First-principles data

ordered Sc0.5In0.5N (space group P4/mmm), (110) surface plane, 11.4 Å thick film by LAK → CBM depth below vacuum 3.20 eV
ordered Hf0.5Ti0.5Se2 (space group P21/m), (010) surface plane, 7.7 Å thick film by DFT (LDA) → CBM depth below vacuum 5.43 eV
In2O2ClBr (space group Pmm2), isolated sheet, layer count 2 by HSE06@PBE (remark: doubtful) → CBM depth below vacuum 5.10 eV
ordered In0.4Al0.6Sb (space group R3m), (11-20) surface plane, 9.0 Å thick film by HSE06+D3(BJ)-ATM → CBM depth below vacuum 3.78 eV
R8 germanium, (11-20) surface plane, 7.5 Å thick hydrogen-passivated film by DFT (LDA) → CBM depth below vacuum 3.89 eV
LuNaSSe (space group I41md), (100) surface, 11.2 Å film by HSE06@PBE → CBM depth below vacuum 2.46 eV
BiSbTe3 (space group R3m), sheet, 1 layer by DFT (LDA) → CBM depth below vacuum 4.51 eV
LiCuO (space group I4/mmm), (110) surface plane, 12.0 Å thick film by DFT-PBEsol → CBM depth below vacuum 2.39 eV
ordered MgS0.5Se0.5 (space group P3m1), (11-20) surface plane, 8.3 Å thick film by r2SCAN+D3(BJ) → CBM depth below vacuum 3.01 eV
ordered In0.5Ga0.5S (space group P3m1), isolated sheet, layer count 3 by HSE06@PBE (remark: doubtful) → CBM depth below vacuum 4.12 eV
germanium monotelluride (GeTe), slab model of the (11-20) surface, ca. 8 Å thick, outermost germanium exchanged for cadmium by r2SCAN+rVV10 → CBM depth below vacuum 4.33 eV
ordered GeS0.5Te0.5 (space group Cm), (010) surface plane, 4.0 Å thick film by DFT-PBE → CBM depth below vacuum 3.95 eV